{"compound": "AlInSbAs", "space_group": "R3m, #160", "system": "(01-15) slab", "method": "r2SCAN+rVV10", "remark": "may be polar", "surface energy [J/m²]": 0.89}